formula	space group	case	method	remark	result
monoclinic MnFe8Pt2Pd	Pm	Mn_Fe× (site 2 of 5), pure-element reservoirs, 24-atom supercell	HSE	not the ground state; doubtful: it includes the strain energy of another functional's geometry	defect formation energy 0.3 eV
TiAu4	I4/m	Hf substituting for Au, 4.17% Hf	r2SCAN+SOC	-	density of states within about 0.4 eV of the Fermi level 0.614 states/eV per atom
orthorhombic ordered Sn0.5GeSi1.5N4	Imm2	C_N (next to 2 Ge and 2 Si), substitution level 1/16	RS-DDH	-	calculated gap between filled and empty levels 0.000 eV
Cd2SSe	Pmmn	(100) surface, 7.8 Å film	HSE	-	calculated smallest direct gap 1.005 eV